## hydroxylated (-111) surface of monoclinic HfO2 with 2.3 terminal and 2.3 bridging OH groups per nm², O atom (in C6H14O2Ti; bonded to C and Ti, and to Hf of the surface) of the adsorbed product of the step O-H* + O-Ti(OiPr)3* → (O)2Ti(OiPr)2* + iPrOH (earlier: Ti(OiPr)4 binds at O-H and loses OiPr as iPrOH), coverage 0.76 per nm²
r2SCAN ΔSCF on r2SCAN+rVV10 geometries results
remark: its lab check passed, but had no case like this; the product may have lower forms
E_B(O 1s) (adsorbate-free surface E_vac = 0, calibrated to one experimental line): 535.92 eV
O 1s CLS relative to the substrate component: 0.71 eV
initial-state contribution to the O 1s core-level shift relative to the substrate peak: 0.27 eV
screening component of the substrate-referenced oxygen 1s binding-energy shift: 0.44 eV

## α-cristobalite SiO2(101) with 4.9 Q³ silanols/nm², O atom (in C8H24GeO2SbSi2; bonded to C and Ge; accepting an H bond from O; one of 2 alike) of the adsorbed product of the step O-Ge(OMe)3* + Sb(SiMe3)3 → O-Ge(OMe)2(Sb(SiMe3)2)* + SiMe3(OMe) (earlier: Ge(OMe)4 binds at O-H and loses OMe as MeOH), coverage 0.61 per nm²
PBEsol ΔSCF on r2SCAN+rVV10 geometries results
remark: its lab check passed, but had no case like this; the product may have lower forms; less sure, as electrons probably drifted into a level that the hole pulls down
E_B(O 1s) (adsorbate-free surface E_vac = 0, calibrated to one experimental line): 537.71 eV
O 1s CLS relative to the substrate component: -0.23 eV

## OH-terminated m-ZrO2(-111) (4.5 bridging OH nm⁻²), O atom (bonded to C, and to Zr of the surface; one of 2 alike) of intact adsorbed CO2, coverage 0.75 per nm²
PBEsol ΔSCF on r2SCAN+rVV10 geometries results
remark: its lab check passed, but had no case like this; a bond of the surface opens
E_B(O 1s) (adsorbate-free surface E_vac = 0, calibrated to one experimental line): 536.59 eV
O 1s CLS relative to the substrate component: 1.76 eV

## clean α-Al2O3(0001), surface O atom (bonded to 3 Al, and to B of the adsorbate; 0.1 Å above the adsorbate-free surface's top heavy atom) beside intact adsorbed BMe3, coverage 0.73 per nm²
PBEsol ΔSCF on r2SCAN+rVV10 geometries results
remark: its lab check passed, but had no case like this
E_B(O 1s) (adsorbate-free surface E_vac = 0, calibrated to one experimental line): 536.55 eV
O 1s CLS relative to the substrate component: 1.09 eV